{"formula": "Sb on Nb's site in amorphous Ni60Nb40", "case": "mean over sites", "xc": "RPBE on r2SCAN geometries", "remark": "not checked against measurements; a learned potential made the glass; only 1 site gave a value; sites were chosen for an easy hop of the host's atom", "binding energy to a neighbouring Nb vacancy (positive if they attract) [eV]": 0.03, "barrier to hop into a neighbouring Nb vacancy [eV]": 0.44}